Computed values

* triclinic Mo2Ta8TiHf (P-1): DFT (PBEsol) DOS within ~0.4 eV of E_F 1.228 states/eV per atom, Voigt–Reuss–Hill shear modulus 59.31 GPa, Young's modulus (Voigt–Reuss–Hill average) 161.5 GPa, maximum zone-centre vibrational frequency of the computational cell 221.0 cm⁻¹, mixing enthalpy with respect to C2/m TiTa4Mo and C2/m HfTa4Mo 4.821 meV per atom, ν_VRH 0.361
* tetragonal HgCs2GeSe4 (I-42m): DFT (r2SCAN) ΔE_f -0.84 eV per atom